DFT results

Calculations on orthorhombic TiMoPtNi (Pmmm, no. 47) with DFT (LDA) yield an average DOS within approximately ±0.2 eV of the Fermi level of 0.780 states/eV per atom and a Fermi velocity averaged over the Fermi surface of 3.993 10⁵ m/s.